Simulation summary

substitutional Al on Si sites at the (114)[1-10] symmetric tilt grain boundary of C11b-WSi2, one solute per 0.82 nm² of boundary area
functional: RPBE
remark: not checked against measurements
minimum segregation energy over all sites, relative to a substitutional site in bulk WSi2 (negative if bound): 0.01 eV